First-principles data

Q: What does SCAN give for InAl2B2As5 (R3m) (remark: doubtful: it includes the strain energy of another functional's geometry)?
A: The formation energy is -0.06 eV atom⁻¹.

Task: estimate the DFT (r2SCAN) result for Mg2PbZnTe4 (Pm).
Answer: formation energy -0.69 eV atom⁻¹

Task: estimate the r²SCAN+rVV10 result for Ti2WSe6 (P-6m2, No. 187).
Answer: formation energy -0.96 eV atom⁻¹

Q: What does MACE-MPA-0 (machine-learned potential) give for Ag3Mn2 (I4/mmm, No. 139) (remark: not the ground state)?
A: The formation energy is 0.22 eV atom⁻¹.

Q: What does DFT (PBEsol) give for Mo2InRbO8 (P-3m1, No. 164)?
A: The formation energy is -2.02 eV atom⁻¹.

Task: estimate the DFT (r2SCAN) result for Zr2PdMn3Al2 (P3m1).
Answer: formation energy -0.33 eV atom⁻¹

Task: estimate the r²SCAN+rVV10 result for ReSTe (Cm, No. 8).
Answer: formation energy -0.21 eV atom⁻¹

Q: What does DFT-LDA give for Hf9Mg2CaP3 (P-3m1, No. 164) (remark: doubtful: it includes the strain energy of another functional's geometry)?
A: The formation energy is -0.16 eV atom⁻¹.

Q: What does DFT-LDA give for GaYO3 (Pm-3m, No. 221)?
A: The formation energy is -2.78 eV atom⁻¹.

Q: What does DFT (r2SCAN) give for Sn2TiIn3O6 (C2/m, No. 12)?
A: The formation energy is -1.55 eV atom⁻¹.

Task: estimate the DFT (PBEsol) result for Sn2Mg2PAs3 (Pm, No. 6).
Answer: formation energy -0.24 eV atom⁻¹

Task: estimate the mBEEF result for Ti2Al2O7 (C2/c, No. 15) (remark: doubtful: it includes the strain energy of another functional's geometry).
Answer: formation energy -3.30 eV atom⁻¹